Calculated properties

At the r²SCAN level, tetragonal Mn2Al (No. 139) (+1% (110) biaxial strain, out-of-plane dimension fixed) shows a mean distance to the nearest neighbour of 2.402 Å, a shortest distance from Al to its first shell of neighbours of 2.520 Å and a longest distance from Al to its first shell of neighbours of 2.863 Å. According to r2SCAN+D3(BJ), alpha-Bi2SeO5 (under +1.8% shear between [001] and [100]) has a mean distance to the nearest neighbour of 1.928 Å, a shortest distance from O to its first shell of neighbours of 1.695 Å and a longest distance from O to its first shell of neighbours of 2.447 Å. According to r²SCAN, RuAl2 (I4/mmm) (+1.5% biaxial strain in the (100) plane, other dimensions held) has a mean distance to the nearest neighbour of 2.604 Å, a shortest distance from Ru to its first shell of neighbours of 2.604 Å and a longest distance from Ru to its first shell of neighbours of 3.168 Å. At the r²SCAN level, CaAuGa6 (P4/mmm) (+3% biaxial strain in the (001) plane, other dimensions held) shows a mean distance to the nearest neighbour of 2.708 Å, a shortest distance from Ca to its first shell of neighbours of 3.442 Å and a longest distance from Ca to its first shell of neighbours of 3.454 Å.